Simulation summary

compound	space group	case	theory	remark	result
Ru<sub>2</sub>Al<sub>3</sub>	I4/mmm, no. 139	Ag diffusion via vacancies, substituting for Al, as a complex with a vacant Al site	r2SCAN	this method missed its lab check; an upper bound	activation energy of diffusion at a fixed vacancy concentration 0.90 eV
gas-phase ligand exchange between ZrF<sub>4</sub> and SiH(CH<sub>3</sub>)<sub>3</sub> to form ZrHF<sub>3</sub> and SiF(CH<sub>3</sub>)<sub>3</sub>	-	-	ωB97M-V//ωB97X-D3(BJ)	not checked against measurements	enthalpy change of the reaction at 298 K 61.9 kJ/mol; free enthalpy of reaction Δ<sub>r</sub>G at 100 °C and 1 bar 57.7 kJ/mol; free enthalpy of reaction Δ<sub>r</sub>G at 200 °C and 1 bar 56.5 kJ/mol; free enthalpy of reaction Δ<sub>r</sub>G at 300 °C and 1 bar 55.3 kJ/mol; free enthalpy of reaction Δ<sub>r</sub>G at 400 °C and 1 bar 54.0 kJ/mol
cubic indium(III) phosphide	F-43m, no. 216	nearest-neighbor Cd<sub>In</sub>–Si<sub>In</sub> pair, lowest formation energy configuration for each q	r2SCAN	-	lowest principal value of the force dipole tensor at defect charge q = 0 (positive when it dilates the crystal) -7.9 eV; P<sub>2</sub> (q = 0), elastic dipole tensor eigenvalue with P<sub>1</sub> ≤ P<sub>2</sub> ≤ P<sub>3</sub> (positive for expansion) -7.6 eV; highest principal component of the elastic dipole tensor, P<sub>max</sub> (charge state 0, positive for expansion of the host) -7.2 eV
gaseous nitrosyl fluoride (FNO)	-	O atom (bonded to N), free gas-phase molecule	CCSD(T) with a fixed core hole on r²SCAN+rVV10 geometries	less sure, as its T1 diagnostic is high	O 1s XPS peak shift in binding energy, referenced to O with 2 bonded H neighbours in H<sub>2</sub>O vapour 4.02 eV
hexagonal La2O3	P-3m1	Hf on La's site next to a vacancy of La, charge +1, spin 1/2, about C1 symmetry, nucleus: O with 1 O at 1.33 Å and 5 La at 2.75 to 2.95 Å, 1.33 Å from the atom with the most spin	r²SCAN on HSE06 geometries	a lower, rearranged state exists; the sign means little, as η is near 1	¹⁷O nuclear quadrupole coupling e²Qq/h -13.7 MHz
amorphous Ga-Zn mixed oxide with a molar Ga-to-Zn ratio of 1:1	-	Ga atom (with a share of the trapped electrons; neighbours O at 1.87, 1.89 and 1.90 Å; nearest metal Ga at 2.54 Å; 1.51 Å from the defect) at an O vacancy (charge 0; the missing O was bonded to 3 Ga; nearest metals Ga at 1.5 Å, Ga at 1.9 Å, Ga at 2.1 Å, Zn at 3.2 Å and Zn at 3.6 Å)	HSE06 ΔSCF on r²SCAN geometries	not checked against measurements; a learned potential made the glass; includes a lasting rearrangement of the glass	ΔBE(Ga 2p) relative to the Ga mean in the defect-free film -0.63 eV
hafnium orthosilicate (HfSiO<sub>4</sub>)	I4<sub>1</sub>/amd, no. 141	nearest-neighbor F<sub>O</sub>–Y<sub>Hf</sub> pair, charge +1, spin 1/2, about Cs symmetry, nucleus: O with 1 Si at 1.61 Å, 1 Y at 2.20 Å and 1 Hf at 2.23 Å, 2.98 Å from the atom with the most spin, mean of 2 alike	HSE06	the sign means little, as η is near 1	¹⁷O nuclear quadrupole coupling e²Qq/h -2.42 MHz; η<sub>Q</sub> 0.91
regular C-C bond with an added F atom near the SiO<sub>2</sub>/polar-face 4H-SiC interface (model 4)	-	1.1 Å from the SiO<sub>2</sub>/4H-SiC(0001) Si-face interface (interface 1), on the 4H-SiC side	HISS	one site in one model; the passivant doesn't stay bonded at the defect; the defect moves or rebonds away from this site; its depth differs with its charge; the same calculation in HSE06 missed its lab check	E<sub>t</sub> − E<sub>v</sub> (+1/-1), 4H-SiC 1.57 eV
bond scission in CH<sub>2</sub>CHCH<sub>2</sub>* yielding CH<sub>2</sub>CCH<sub>2</sub>* + H* on Si-terminated NiSi<sub>2</sub>(111) after adsorption of an additional 2.6 Si atoms nm⁻²	-	supercell area of 1.15 nm²	r²SCAN+rVV10//rev-vdW-DF2	not checked against measurements; the surface itself rearranges	reaction energy with each species adsorbed separately -0.16 eV
B interface diffusion at the Mo(110) ∥ β-Si<sub>3</sub>N<sub>4</sub>(0001) CSL interface	-	lattices matched 15:2 by surface cells, in-plane rotation 19.5°, Si<sub>3</sub>N<sub>4</sub> lattice strained to fit by 3.6% and 1.5%	RPBE	the same calculation in r2SCAN missed its lab check; an idealized interface; some host atoms leave their sites in the lowest form	interstitial boron energy relative to the most stable boron state there 0.00 eV
OH-terminated α-cristobalite SiO<sub>2</sub>(101) (4.9 single silanols/nm²)	-	etch step (*O)3Si(OH) + HF(g) + NH3(g) → (*O)3SiF + H2O(g) + NH3(g) (HF replacing OH, with NH3 as the proton's relay), 1.63 nm² supercell	ωB97M-V//r²SCAN+rVV10	r2SCAN+rVV10 missed its lab check on barriers; a higher saddle may lie on the way; the saddle covers only a later part of the step	transition state energy with respect to the separated reactants -0.58 eV
titanium monocarbide (TiC)	Fm-3m, no. 225	Sb solute, element-rich limits at μ<sub>i</sub> = μ<sub>i</sub>(pure element) or where a vacancy formation energy reaches zero, other compounds neglected	optB86b-vdW on r²SCAN geometries	the same calculation in r2SCAN missed its lab check	equilibrium activation energy Q for diffusion via C vacancies in the Ti-rich limit, measured from its lowest-energy site 2.80 eV; C-rich equilibrium activation enthalpy of diffusion via V_C, with its most stable site as the zero of energy 4.91 eV
amorphous In-Ga oxide (In:Ga = 3:1)	-	O atom (bonded to 2 In and 1 Ga; 2.62 Å from the defect) at interstitial H (charge -1; as a hydroxyl; nearest metals Ga at 2.3 Å, In at 2.4 Å, Ga at 2.6 Å, In at 2.6 Å and In at 3.4 Å)	LAK on r²SCAN geometries	such values missed their lab check; a learned potential made the glass; it may ionize in a larger cell; metals trap two of the electrons, and in HSE06 such forms are almost never as stable as charge +1	¹⁷O C_Q 3.48 MHz
InSb (F-43m) with C on 3.12% of the Sb sites (4.5×10²⁰ cm⁻³)	-	periodic array of neutral dopants, at the undoped r2SCAN+rVV10 lattice, no spin-orbit coupling	TASK on r²SCAN geometries	the same calculation in HSE06 missed its lab check	theoretical change in E<sub>g</sub> on adding as many holes to the undoped host in jellium 0.004 eV; blue shift of the absorption edge of the undoped host at the same hole concentration in jellium 0.410 eV; m*<sub>opt</sub> (undoped host + jellium, same hole concentration) 0.364 m_0; unscreened Drude plasma frequency of the pure host with equivalent jellium-compensated hole doping 1.31 eV
β-Ga2O3	C2/m	Ge on Ga's site next to N on O's site, charge +1, spin 1/2, on the Ga site with 4 O at a mean 1.84 Å and the O site with 3 Ga at a mean 1.87 Å, about C1 symmetry, nucleus: Ge with 3 O at 1.76 to 1.77 Å and 1 N at 1.83 Å, part of the defect, 1.83 Å from the atom with the most spin	PBEsol on HSE06 geometries	-	C<sub>Q</sub>(⁷³Ge) -21.4 MHz; Voronoi spin population of the atom 0.001 electrons
reaction Ru(CH3)Cp(CO)2* → RuCp(CO)2* + CH3* on Ru(0001) precovered with 10.1 O per nm²	-	supercell area of 1.59 nm²	rev-vdW-DF2	this method missed its lab check on clean surfaces' barriers; any barrier to entering the layer is left out	saddle-point energy with respect to the gaseous reactant -0.07 eV